Calculated properties

free-standing (100) slab of monoclinic (P21/c) Hf0.5Zr0.5O2 with 6 cation layers, hafnium and zirconium occupying alternate planes, 1 HF added to each face of the 27 Å² cell | PBEsol on r²SCAN+rVV10 geometries (remark: not checked against measurements; sensitive to the arrangement of H) | magnitude of the vacuum-level offset between the two faces 0.00 eV
a free-standing (112) film of 8 cation layers cut from tetragonal (P42/nmc) HfO2, indexed on a 3.6 × 3.6 × 5.2 Å cell, with 1 HF taken up on each face per 36 Å² cell | LDA on r²SCAN+rVV10 geometries (remark: not checked against measurements; it may have no barrier to the lower form; sensitive to the arrangement of H; only metastable) | magnitude of the vacuum-level offset between the two faces 0.00 eV
freestanding (112)-oriented tetragonal ZrO2 (P42/nmc) thin film with a thickness of 8 cation layers, orientation given for a 3.6 × 3.6 × 5.2 Å bulk cell, each surface with 3 NH in place of 3 O per 37 Å² | LDA on r²SCAN+rVV10 geometries (remark: not checked against measurements; sensitive to the arrangement of H) | magnitude of the vacuum-level offset between the two faces 0.00 eV